formula, symmetry, system, functional, remark, result
CdSe, Fm-3m, -2% equibiaxial strain in (001), PET-MAD-S 1.6 (machine-learned potential), -, strain energy Es 7.638 meV atom⁻¹; average in-plane stress (tensile positive) -2.803 GPa
InGa3P4, P3m1, -2.4% equibiaxial strain in (10-10), PET-OMat-S (machine-learned potential), -, strain energy Es 12.31 meV atom⁻¹; average in-plane stress (tensile positive) -3.796 GPa
KAsF4, C2, "ε_biax = +1.5% in the (001) plane, all other strains zero", r²SCAN, -, strain energy Es 1.082 meV atom⁻¹; average in-plane stress (tensile positive) 0.646 GPa
Sr4Sb2O, I4mm, +1% [001] uniaxial strain, SevenNet-0+D3(BJ) (machine-learned potential), doubtful, strain energy Es 0.531 meV atom⁻¹; uniaxial stress σ (positive in tension) 0.567 GPa
TeO2, Fdd2, +2% [010] uniaxial strain, SOGGA, doubtful: it relaxed to a cell whose proportions differ from the given one's by over 8%, strain energy Es 1.920 meV atom⁻¹; uniaxial stress σ (positive in tension) 2.096 GPa
HgZnSTe, I212121, +1.5% [001] uniaxial strain, PBEsol, -, strain energy Es 0.626 meV atom⁻¹; uniaxial stress σ (positive in tension) 0.519 GPa
SrCO3, R3m, -1% [1-100] uniaxial strain, PBEsol+D3(BJ), -, strain energy Es 0.517 meV atom⁻¹; uniaxial stress σ (positive in tension) -1.383 GPa
rhombohedral Sb2Te3, R-3m, +1.6% uniaxial strain along [1-100], optB88-vdW, -, strain energy Es 1.234 meV atom⁻¹; uniaxial stress σ (positive in tension) 0.750 GPa
Mg3BN3, P4/mmm, -1.5% equibiaxial strain in (001), TPSS, -, strain energy Es 4.584 meV atom⁻¹; average in-plane stress (tensile positive) -4.492 GPa
InAlN2, P3m1, +1.6% [1-100] uniaxial strain, r²SCAN, -, strain energy Es 2.305 meV atom⁻¹; uniaxial stress σ (positive in tension) 3.538 GPa
ZrMoS4, Pmmn, +1.2% [100] uniaxial strain, HSE06+D3(BJ), -, strain energy Es 1.510 meV atom⁻¹; uniaxial stress σ (positive in tension) 2.047 GPa
Ba3SrTa2O9, P-3m1, +1.2% equibiaxial strain in (10-10), r²SCAN, -, strain energy Es 2.548 meV atom⁻¹; average in-plane stress (tensile positive) 2.151 GPa
LaBrI2, Cmcm, +3% equibiaxial strain in (010), rVV10, -, strain energy Es 12.56 meV atom⁻¹; average in-plane stress (tensile positive) 1.709 GPa
layered hexagonal MgMoN2, -, +2% [0001] uniaxial strain, PET-OMat-S (machine-learned potential), -, strain energy Es 5.368 meV atom⁻¹; uniaxial stress σ (positive in tension) 8.772 GPa
Bi2O2Se, I4/mmm, +1.5% equibiaxial strain in (110), PBEsol, -, strain energy Es 3.867 meV atom⁻¹; average in-plane stress (tensile positive) 2.395 GPa
Mg2Sn2P3As, C2, +2.25% equibiaxial strain in (001), r²SCAN, -, strain energy Es 7.800 meV atom⁻¹; average in-plane stress (tensile positive) 2.137 GPa